DFT results

PET-OMat-S (machine-learned potential) gives Fe2Co5Ni in I4/mmm a bulk modulus of 177 GPa.
PBEsol gives PdCuZn4 in C2/m a bulk modulus of 132 GPa.
MACE-MPA-0 (machine-learned potential) gives Pt5Ni7 in P2 a bulk modulus of 221 GPa.
SevenNet-l3i5 (machine-learned potential) gives YPtAu4 in F-43m a bulk modulus of 137 GPa.
GFN1-xTB (tight binding) predicts that Al4NP2As in Pmm2 has a bulk modulus of 71 GPa.
EAM (force field) gives CoAl6 in R-3m a bulk modulus of 75 GPa.
PBEsol gives TiMnIrCu in P42/mmc a bulk modulus of 189 GPa.
HSE06 gives CoPtRh3Al3 in P4mm a bulk modulus of 219 GPa.
PBEsol gives AgBi2F8 in C2/m a bulk modulus of 82 GPa.
SevenNet-l3i5 (machine-learned potential) predicts that Cd3MnTe4 in R3m has a bulk modulus of 37 GPa.
PET-MAD-S 1.6 (machine-learned potential) predicts that ordered ZnS0.5Se0.25Te0.25 in P3m1 has a bulk modulus of 63 GPa.
PBEsol predicts that Ni3Sb in Pm-3m has a bulk modulus of 191 GPa.
MACE-MPA-0 (machine-learned potential) gives TiPdSi in P63mc (remark: doubtful: it relaxed to a cell whose proportions differ from the given one's by over 8%) a bulk modulus of 118 GPa.
rigid-ion Morse (force field) gives TiSiO4 in Pmmm a bulk modulus of 265 GPa.
PBEsol gives W4C3 in R-3m a bulk modulus of 347 GPa.
SevenNet-l3i5 (machine-learned potential) gives ordered Sn0.2Ge0.8S0.4Te0.6 in Cm a bulk modulus of 29 GPa.
PBEsol gives HfN in P63/mmc (NiAs-type before relaxation) a bulk modulus of 265 GPa. In experiments on HfN (rock salt, Fm-3m), the bulk modulus is 306 GPa.
rVV10 gives C2HgN2Se2 in P21/c a bulk modulus of 17 GPa.
GFN1-xTB (tight binding) predicts that In2PAs in P4/mmm has a bulk modulus of 98 GPa.
Stillinger-Weber (force field) gives ordered Hg0.25Zn0.75Se0.5Te0.5 in Pmm2 a bulk modulus of 60 GPa.
HSE06 predicts that PtBiS in P213 has a bulk modulus of 108 GPa.
r2SCAN predicts that Mn2Pd3Ni3 in Pmmm has a bulk modulus of 170 GPa.
MACE-MPA-0 (machine-learned potential) predicts that Y4CuSeS2 in P2/m has a bulk modulus of 73 GPa.
HSE06 gives ZrPt5Cu2 in I4/mmm a bulk modulus of 213 GPa.